## NiAs-type TiAs, (20-21) slab
r2SCAN+rVV10 results
work function φ: 3.9 eV

## V5Ti (space group P-1), (10-1) slab
DFT-PBEsol results
work function φ: 4.0 eV

## ZnIr2Ta (space group I4/mmm), (112) slab
DFT-r2SCAN results
work function φ: 4.7 eV

## Ca2GaGeN (space group P21/m), (301) surface
DFT-r2SCAN results
work function φ: 2.9 eV

## Pd6Au5Ge (space group Immm), (012) surface
DFT-r2SCAN results
work function φ: 4.9 eV

## half-Heusler SnInLi (space group F-43m), (210) slab
DFT-r2SCAN results
work function φ: 4.1 eV

## Ir3Cr (space group Pm-3m), (110) slab
DFT-r2SCAN results
work function φ: 4.8 eV

## W3P (space group I-42m), (110) slab
DFT-r2SCAN results
work function φ: 4.2 eV

## Sn4Sm3Pr2 (space group P2_1/c), (100) slab
DFT-r2SCAN results
work function φ: 4.4 eV

## GaMnSi (space group P4/nmm), (100) slab
DFT-r2SCAN results
work function φ: 4.7 eV

## PdCuS2 (space group Pmna), (011) slab
DFT-r2SCAN results
work function φ: 5.4 eV

## La3Ni2Ge2 (space group Pbcm), (210) surface, no spin
DFT-PBEsol results
work function φ: 3.1 eV